Calculated properties

- W$_3$MoSe$_4$Te$_4$ in Pm, no. 6: LDA+SOC (remark: doubtful: it includes the strain energy of another functional's geometry) formation energy -0.3 eV per atom
- NiCu$_2$Al in R$\bar{3}$m, no. 166: MACE-MPA-0 (machine-learned potential) formation energy 0.0 eV per atom
- InGaAl₂O₆ in R3, no. 146: SevenNet-l3i5+D3(BJ) (machine-learned potential) formation energy -2.4 eV per atom
- MoReS₂Sb in Pm: SCAN (remark: doubtful: it includes the strain energy of another functional's geometry) formation energy -0.4 eV per atom
- Ba$_4$HF$_3$Cl$_4$ in I$\bar{4}$2m, no. 121: DFT-PBE formation energy -2.9 eV per atom
- willemite-II Si3N4 in I-43d: DFT-PBE (remark: doubtful) formation energy -1.0 eV per atom; vs observed: Si3N4 (β, P63): formation enthalpy = -827.8 kJ/mol
- Ni$_6$Sn$_2$BiSb in Pmm2, no. 25: DFT-PBE formation energy 0.1 eV per atom
- PbSiGe2 in Cm: DFT-r2SCAN (remark: doubtful: it includes the strain energy of another functional's geometry) formation energy 0.2 eV per atom
- AlB2-type niobium diboride in P6/mmm, no. 191: PET-OMat-S (machine-learned potential) formation energy -0.7 eV per atom; vs observed: formation enthalpy = -60 kcal/mol, or -0.867 eV/atom (298 K)
- BaSrZrTiO$_6$ in Pmm2, no. 25: MACE-MPA-0 (machine-learned potential) formation energy -3.3 eV per atom
- MoCoNiSi$_6$ in I4mm, no. 107: DFT-PBE formation energy -0.3 eV per atom
- ordered Al$_{0.75}$Ga$_{0.25}$Te in I$\bar{4}$2m, no. 121: DFT-PBEsol formation energy -0.1 eV per atom